- manganese selenophosphate (MnPSe$_3$) (space group C2/m, #12), 2D sheet, 2 ML: DFT (LDA) work function Φ 5.0 eV
- CSi$_3$(11$\bar{2}$0) surface (space group P3m1, #156), thickness t = 10.1 Å: DFT-PBEsol work function Φ 4.7 eV
- iron rhodium (FeRh), thin film exposing the (110) face, ~11 Å thick, outermost Fe replaced by Zr: DFT-PBE work function Φ 3.9 eV
- LiCoAs(001) surface (space group P4/nmm, #129), thickness t = 18.2 Å: DFT (LDA) work function Φ 3.1 eV
- Ta3CrTe4Se4, sheet: hybrid DFT (HSE06) (remark: not the ground state; doubtful: this k-mesh is coarse for a metal) work function Φ 5.0 eV
- VSnS$_2$Se$_2$ (space group Pm, #6), 2D sheet, 1 monolayer: DFT (LDA) (remark: doubtful) work function Φ 5.7 eV
- CoPd$_2$Ni(110) surface (space group Pmm2, #25), thickness t = 6.4 Å: DFT (r2SCAN) work function Φ 4.9 eV
- SiSSe (space group P3m1, #156), 2D sheet, 4 ML: PBE+D3(BJ) (remark: doubtful) work function Φ 4.9 eV